Q: What does GFN1-xTB (tight binding) give for CaF2-type NiSi2 (uniaxial ε_[110] = +3%, ε⊥ = 0)?
A: The strain energy is 4.501 meV/atom and the uniaxial tensile stress (negative in compression) is 2.891 GPa.

Task: estimate the PET-OMat-S (machine-learned potential) result for Y2GaC (R-3m).
Answer: V/N 21.4 A^3/atom